Computed values

monoclinic ordered W0.75Mo0.25S1.75Se0.25 (space group Pm), phosphorus replacing sulfur (site 6 of 7), 1 in 28
functional: r2SCAN+SOC
remark: doubtful: it includes the strain energy of another functional's geometry
substitution energy E_sub: 1.85 eV